First-principles data

With r2SCAN ΔSCF on r2SCAN+rVV10 geometries, we obtain for a surface In atom (bonded to 5 O, and to O of the adsorbate; 1.0 Å below the adsorbate-free surface's top heavy atom; one of 3 alike) beside reacted H2O2 (split into HO2 (on In) and H (on O)) on bare bixbyite In2O3(111) (coverage 0.56 per nm²) (remark: its calibration, in a metal, may not carry over; other products may be lower) an E$_{B}$(In 3d5/2) (adsorbate-free surface E$_{vac}$ = 0, calibrated to one experimental line) of 449.59 eV.
Calculations on a surface In atom (bonded to 3 P, and to O of the adsorbate; 0.4 Å below the adsorbate-free surface's top heavy atom) beside intact adsorbed RuO4 on clean InP(110) surface (surface coverage 0.68 nm⁻²) with HSE06 ΔSCF on r2SCAN+rVV10 geometries (remark: its lab check passed, but had no case like this; partly dissociated, with a bond stretched by over 18%; its calibration, in a metal, may not carry over; at best metastable, as a reacted form is lower) yield an E$_{B}$(In 3d5/2) (adsorbate-free surface E$_{vac}$ = 0, calibrated to one experimental line) of 449.00 eV.